compound & system & theory & remark & result \\
\hline
BuNH2 adsorbed on diamond(100)-(2×1), with one H on each dimer atom & adsorbed as the whole molecule, 0.99 per square nanometre & rev-vdW-DF2//r2SCAN+rVV10 & not checked against measurements & adsorption energy, defined as E(adsorbate/surface) − E(surface) − E(free adsorbate) -0.38 eV \\
reaction Cu(hfac)2(g) + 3 Al(CH3)3(g) → CuAl(s) + 2 Al(hfac)(CH3)2(g) + 5 CH3(g) & hfac: hexafluoroacetylacetonate & r2SCAN+rVV10//rev-vdW-DF2 & this method missed its lab check, putting depositions too far uphill & ΔE_elec of reaction 2.73 eV; reaction free energy at 200 °C with each gas at 1 bar 0.57 eV; reaction free energy at 300 °C with each gas at 1 bar 0.19 eV; reaction free energy at 400 °C with each gas at 1 bar -0.18 eV \\